Computed values

tetragonal CoRuZrSc (P4mm) / r2SCAN+rVV10 / calculated bandgap energy 0.00 eV